[LDA on rescaled PBEsol geometries] Co in P6_3/mmc, step edge parallel to [1-210] (vicinal tilt toward (10-10)) between (10-11) terraces, monolayer-high step on the unreconstructed (20-21) vicinal surface, 8.0 Å wide terraces with closely spaced top two planes, PBEsol minimum-energy edge termination with 8-fold coordinated Co as its least coordinated atom (remark: the same calculation in r2SCAN+rVV10 missed its lab check; depends on the convention for the terraces' area, here their perpendicular projection): step formation energy per period = 122 meV, step formation energy per length = 50.2 meV/Å
[HSE06 on r2SCAN+rVV10 geometries] monoclinic ZrO2 of space group P21/c doped with Y at a 3.12% cation-site fraction and H at a 1.56% anion-site fraction, fully relaxed, single Zr31YO63H SQS (remark: not checked against measurements): highest filled level relative to the polar Pca21 phase's (aligned at the anions) = 0.00 eV, lowest empty level relative to the polar Pca21 phase's (aligned at the anions) = -0.22 eV
[RPBE + defect scattering theory] Al3Ni2 in P-3m1, F at a vacancy of Ni near Ni on Al's site, replacing one 1a Al atom (remark: not checked against measurements): residual resistivity in the dilute limit (averaged over directions) = 36.4 μΩ cm per at.%
[ωB97X-D3(BJ)] the transition state of the gas-phase oxidative addition Ir(hfac)(CO) + CH3CH2I → Ir(C2H5)(hfac)I(CO), singlet path; hfac: hexafluoroacetylacetonate: magnitude of the imaginary frequency = 356 cm-1, total Hirshfeld charge on the first reactant's atoms = -0.22 e